DFT-LDA gives rhombohedral ordered In0.2Sc0.2Al0.6N (No. 160) (uniaxial [0001] strain of +2.4%, laterally clamped) an energy difference ΔE with respect to the unstrained lattice of 7.750 meV per atom and a uniaxial stress (tension positive) of 8.584 GPa. HSE06 hybrid DFT gives trigonal In3Pd2 (No. 164) (biaxially strained by -2.4% in the (0001) plane) (remark: doubtful: the k-mesh, or the interpolation on it, may be too coarse) an energy difference ΔE with respect to the unstrained lattice of 10.21 meV per atom and an average in-plane stress (tensile positive) of -3.241 GPa. DFT-LDA gives RbSrCO3F (P-6m2) (-1% biaxial strain in the (10-10) plane) an energy difference ΔE with respect to the unstrained lattice of 1.360 meV per atom and an average in-plane stress (tensile positive) of -1.281 GPa. PET-MAD-S 1.6 (machine-learned potential) predicts that cubic Si4GeC3 (No. 215) (+1.6% biaxial strain parallel to (001), zero out-of-plane strain) has an energy difference ΔE with respect to the unstrained lattice of 7.392 meV per atom and an average in-plane stress (tensile positive) of 5.779 GPa. DFT-LDA gives monoclinic ordered GeS0.5Te0.5 (No. 8) (+1% biaxial strain parallel to (001), zero out-of-plane strain) an energy difference ΔE with respect to the unstrained lattice of 1.501 meV per atom and an average in-plane stress (tensile positive) of 1.035 GPa. PET-MAD-S 1.6 (machine-learned potential) predicts that cubic Ag3PS4 (No. 215) (biaxially strained by +0.5% in the (111) plane) has an energy difference ΔE with respect to the unstrained lattice of 0.238 meV per atom and an average in-plane stress (tensile positive) of 0.351 GPa. r2SCAN meta-GGA predicts that tetragonal Ag2BaSiSe4 (No. 121) (biaxially strained by +1% in the (001) plane) has an energy difference ΔE with respect to the unstrained lattice of 1.315 meV per atom and an average in-plane stress (tensile positive) of 0.803 GPa. mBEEF predicts that rhombohedral ordered Mg0.5Cd0.5S (No. 160) (biaxially strained by -1.5% in the (0001) plane) has an energy difference ΔE with respect to the unstrained lattice of 4.271 meV per atom and an average in-plane stress (tensile positive) of -1.709 GPa. rVV10 predicts that trigonal S (No. 154) (uniaxial strain ∥ [0001]: +1.5%) (remark: doubtful: it relaxed to a cell whose proportions differ from the given one's by over 8%) has an energy difference ΔE with respect to the unstrained lattice of 1.975 meV per atom and a uniaxial stress (tension positive) of 1.818 GPa. r2SCAN meta-GGA gives hexagonal ordered Mg0.5Zn0.5O (No. 187) (uniaxial [1-100] strain of +2.4%, laterally clamped) an energy difference ΔE with respect to the unstrained lattice of 3.770 meV per atom and a uniaxial stress (tension positive) of 4.706 GPa. DFT (PBEsol) gives GaAl3N4 (R3m) (-1% biaxial strain in the (0001) plane) an energy difference ΔE with respect to the unstrained lattice of 3.337 meV per atom and an average in-plane stress (tensile positive) of -4.967 GPa. MS1 gives orthorhombic Ca2PF (No. 59) (biaxially strained by +3% in the (001) plane) an energy difference ΔE with respect to the unstrained lattice of 12.53 meV per atom and an average in-plane stress (tensile positive) of 2.972 GPa. r2SCAN+rVV10 gives triclinic Mg6SO3Se2 (No. 1) (biaxially strained by +1% in the (100) plane) an energy difference ΔE with respect to the unstrained lattice of 1.550 meV per atom and an average in-plane stress (tensile positive) of 1.447 GPa. rMS-RPBEl gives orthorhombic ordered In2S2Te0.5Se0.5 (No. 44) (sheared by +1.5% between the [010] and [001] axes) an energy difference ΔE with respect to the unstrained lattice of 0.363 meV per atom and a shear stress component of 0.196 GPa. SG4 predicts that monoclinic Pb4SnSeTe4 (No. 12) (uniaxial strain ∥ [001]: +1%) has an energy difference ΔE with respect to the unstrained lattice of 0.389 meV per atom and a uniaxial stress (tension positive) of 0.404 GPa. SCAN+rVV10 predicts that orthorhombic TaInO4 (No. 65) (biaxially strained by +1.5% in the (001) plane) has an energy difference ΔE with respect to the unstrained lattice of 5.015 meV per atom and an average in-plane stress (tensile positive) of 4.954 GPa.